{"formula": "(110) face of silicon with one hydrogen atom chemisorbed on each outermost atom", "case": "band of the bend of SiH bonded to three Si (2 modes per cell) at the reacting site before the step Si-H* + HfCl4 → Si-HfCl3* + HCl, 1.3 nm² cell", "xc": "DFT-PBEsol", "remark": "not checked against measurements", "surface-normal component of the infrared intensity per cell [km/mol]": 0.9}
{"formula": "OH-terminated α-cristobalite SiO₂(101) with 4.9 single Si-OH groups per nm²", "case": "band of the Hf-Cl stretch of Cl bonded to Hf (one mode per cell) at the reacting site after the step O-HfCl3* + H2O → O-HfCl2(OH)* + HCl (earlier: HfCl4 binds at O-H and loses Cl as HCl), 1.6 nm² cell", "xc": "r2SCAN+rVV10", "remark": "not checked against measurements; the product may have lower forms; less sure, as it couples to atoms that were held", "surface-normal component of the infrared intensity per cell [km/mol]": 38}